DFT results

harmonic transition-state theory on RPBE//rev-vdW-DF2 gives CHC(C)O* → CCO* + CH* on Mo(110) a decadic logarithm of the forward rate coefficient in s⁻¹ at 200 °C of 8.2, a decadic logarithm of the forward rate coefficient in s⁻¹ at 300 °C of 9.1, a decadic logarithm of the forward rate coefficient in s⁻¹ at 400 °C of 9.7 and a log10 k_b (s⁻¹ per site, unit coverages) at 300 °C of -0.7.

harmonic transition-state theory on r2SCAN+rVV10//rev-vdW-DF2 predicts that the bond scission of adsorbed CH₃CH₂I that gives CH₃CHI* and H* on iridium (111) (remark: the same calculation in rev-vdW-DF2 missed its lab check on barriers; a reactant or product has no intact minimum) has a decadic logarithm of the forward rate coefficient in s⁻¹ at 200 °C of 5.0, a decadic logarithm of the forward rate coefficient in s⁻¹ at 300 °C of 6.3, a decadic logarithm of the forward rate coefficient in s⁻¹ at 400 °C of 7.2 and a reactive sticking coefficient at 300 °C (log10) of 0.0.

harmonic transition-state theory on r2SCAN+rVV10//rev-vdW-DF2 predicts that the reaction CH3C(O)O* → CH3CO* + O* on Rh(111) (remark: the same calculation in rev-vdW-DF2 missed its lab check on barriers; the slab's lower magnetic state isn't used) has a decadic logarithm of the forward rate coefficient in s⁻¹ at 200 °C of 0.7, a decadic logarithm of the forward rate coefficient in s⁻¹ at 300 °C of 2.7, a decadic logarithm of the forward rate coefficient in s⁻¹ at 400 °C of 4.1 and a log10 k_b (s⁻¹ per site, unit coverages) at 300 °C of 4.3.

harmonic transition-state theory on rev-vdW-DF2 predicts that the reaction Mo(NH2)Br3* → Mo(NH)Br3* + H* on Mo/N-terminated β-Mo2N(001) (remark: this method missed its lab check on barriers) has a decadic logarithm of the forward rate coefficient in s⁻¹ at 200 °C of 1.9, a decadic logarithm of the forward rate coefficient in s⁻¹ at 300 °C of 3.9 and a decadic logarithm of the forward rate coefficient in s⁻¹ at 400 °C of 5.3.

harmonic transition-state theory on r2SCAN+rVV10//rev-vdW-DF2 gives the ligand-dissociation step Ru(CH₃NC(CH₂)NCH₃)* ⟶ Ru* + CH₃NC(CH₂)NCH₃* at the Ru(10-11) surface (remark: the same calculation in rev-vdW-DF2 missed its lab check on barriers) a decadic logarithm of the forward rate coefficient in s⁻¹ at 200 °C of 4.8, a decadic logarithm of the forward rate coefficient in s⁻¹ at 300 °C of 6.3, a decadic logarithm of the forward rate coefficient in s⁻¹ at 400 °C of 7.3 and a log10 k_b (s⁻¹ per site, unit coverages) at 300 °C of 4.8.

harmonic transition-state theory on rev-vdW-DF2 gives CH₃C* → CH₂C* + H* on the Si-terminated C54-TiSi₂(111) surface (remark: this method missed its lab check on barriers) a decadic logarithm of the forward rate coefficient in s⁻¹ at 200 °C of 6.4, a decadic logarithm of the forward rate coefficient in s⁻¹ at 300 °C of 7.4, a decadic logarithm of the forward rate coefficient in s⁻¹ at 400 °C of 8.1 and a log10 k_b (s⁻¹ per site, unit coverages) at 300 °C of 9.1.

harmonic transition-state theory on rev-vdW-DF2 predicts that the reaction Co(CH2CHCH2)* + H* → Co* + CH3CHCH2* on Co/Si-terminated CoSi(100) (remark: this method missed its lab check on barriers; the saddle is only one stage's, and another may be higher; DFT didn't follow the whole path; the saddle is mainly another motion than the bond's breaking) has a log₁₀(k_1/s⁻¹), forward step, per site with θ = 1 for each adsorbed reactant, T = 200 °C of 2.0, a log₁₀(k_1/s⁻¹), forward step, per site with θ = 1 for each adsorbed reactant, T = 300 °C of 3.9, a log₁₀(k_1/s⁻¹), forward step, per site with θ = 1 for each adsorbed reactant, T = 400 °C of 5.3 and a log10 k_b (s⁻¹ per site, unit coverages) at 300 °C of 8.8.

harmonic transition-state theory on RPBE//rev-vdW-DF2 gives the surface reaction CH₃CH(ads) + O(ads) → CH₃C(ads) + OH(ads) on Cu(111) a log₁₀(k_1/s⁻¹), forward step, per site with θ = 1 for each adsorbed reactant, T = 200 °C of 4.6, a log₁₀(k_1/s⁻¹), forward step, per site with θ = 1 for each adsorbed reactant, T = 300 °C of 6.1, a log₁₀(k_1/s⁻¹), forward step, per site with θ = 1 for each adsorbed reactant, T = 400 °C of 7.2 and a log10 k_b (s⁻¹ per site, unit coverages) at 300 °C of 2.2.

harmonic transition-state theory on RPBE//rev-vdW-DF2 predicts that the reaction H2O* + Cl* → HCl* + OH* on Al-terminated Al3Ta(110) (remark: a lower minimum lies just before the saddle) has a log₁₀(k_1/s⁻¹), forward step, per site with θ = 1 for each adsorbed reactant, T = 200 °C of 7.2, a log₁₀(k_1/s⁻¹), forward step, per site with θ = 1 for each adsorbed reactant, T = 300 °C of 8.0 and a log₁₀(k_1/s⁻¹), forward step, per site with θ = 1 for each adsorbed reactant, T = 400 °C of 8.5.

harmonic transition-state theory on rev-vdW-DF2 predicts that the decomposition of chemisorbed or physisorbed Ti(NH₂)Cl₂ to surface-bound Ti(NH)Cl₂ and H on N/Ti-terminated TiN(100) (remark: this method missed its lab check on barriers) has a decadic logarithm of the forward rate coefficient in s⁻¹ at 200 °C of 3.9, a decadic logarithm of the forward rate coefficient in s⁻¹ at 300 °C of 5.4, a decadic logarithm of the forward rate coefficient in s⁻¹ at 400 °C of 6.5 and a log10 k_b (s⁻¹ per site, unit coverages) at 300 °C of 7.7.

harmonic transition-state theory on optB88-vdW//rev-vdW-DF2 predicts that the reaction BH2Cl* → BH2* + Cl* on Ni(111) (remark: the same calculation in rev-vdW-DF2 missed its lab check on barriers) has a decadic logarithm of the forward rate coefficient in s⁻¹ at 200 °C of 10.3, a decadic logarithm of the forward rate coefficient in s⁻¹ at 300 °C of 10.8, a decadic logarithm of the forward rate coefficient in s⁻¹ at 400 °C of 11.1, a log10 k_b (s⁻¹ per site, unit coverages) at 300 °C of 7.2 and a reactive sticking coefficient at 300 °C (log10) of 0.0.

harmonic transition-state theory on optB88-vdW//rev-vdW-DF2 gives the decomposition of chemisorbed or physisorbed AlH(CH₃)₂Cl to surface-bound AlH(CH₃)₂ and Cl on Al/Sc-terminated Al₃Sc(111) (remark: the same calculation in rev-vdW-DF2 missed its lab check on barriers; no saddle, as the path falls straight to the products) a decadic logarithm of the forward rate coefficient in s⁻¹ at 200 °C of 9.7, a decadic logarithm of the forward rate coefficient in s⁻¹ at 300 °C of 10.1, a decadic logarithm of the forward rate coefficient in s⁻¹ at 400 °C of 10.3 and a log10 k_b (s⁻¹ per site, unit coverages) at 300 °C of 9.8.

harmonic transition-state theory on optB88-vdW//rev-vdW-DF2 predicts that the reaction Al(N(CH3)2)3Br* → Al(N(CH3)2)2Br* + N(CH3)2* on Al-terminated Al3Ti(110) (remark: the same calculation in rev-vdW-DF2 missed its lab check on barriers) has a decadic logarithm of the forward rate coefficient in s⁻¹ at 200 °C of 8.2, a decadic logarithm of the forward rate coefficient in s⁻¹ at 300 °C of 9.1, a decadic logarithm of the forward rate coefficient in s⁻¹ at 400 °C of 9.7 and a log10 k_b (s⁻¹ per site, unit coverages) at 300 °C of 0.7.

harmonic transition-state theory on optB88-vdW//rev-vdW-DF2 predicts that the dissociation of adsorbed cyclo[C(CH₃)(SiI₂)CHCHCHCH] into adsorbed MeCp and SiI₂ on the Si-terminated (011) surface of PtSi (lattice parameters b < a < c) (remark: the same calculation in rev-vdW-DF2 missed its lab check on barriers) has a decadic logarithm of the forward rate coefficient in s⁻¹ at 200 °C of -0.3, a decadic logarithm of the forward rate coefficient in s⁻¹ at 300 °C of 2.2, a decadic logarithm of the forward rate coefficient in s⁻¹ at 400 °C of 3.9 and a log10 k_b (s⁻¹ per site, unit coverages) at 300 °C of 4.0.

harmonic transition-state theory on RPBE//rev-vdW-DF2 gives the elementary step SiBr₂* → SiBr* + Br* on Si-terminated MoSi₂(10-11) (hexagonal phase) a decadic logarithm of the forward rate coefficient in s⁻¹ at 200 °C of 10.4, a decadic logarithm of the forward rate coefficient in s⁻¹ at 300 °C of 10.7, a decadic logarithm of the forward rate coefficient in s⁻¹ at 400 °C of 11.0 and a reactive sticking coefficient at 300 °C (log10) of 0.0.

harmonic transition-state theory on optB88-vdW//rev-vdW-DF2 predicts that CH₂N* -> CH₂* + N* on δ-Ni₂Si(100) with Ni termination, in the b < a < c setting (remark: the same calculation in rev-vdW-DF2 missed its lab check on barriers) has a decadic logarithm of the forward rate coefficient in s⁻¹ at 200 °C of -2.3, a decadic logarithm of the forward rate coefficient in s⁻¹ at 300 °C of 0.3, a decadic logarithm of the forward rate coefficient in s⁻¹ at 400 °C of 2.0 and a log10 k_b (s⁻¹ per site, unit coverages) at 300 °C of 5.4.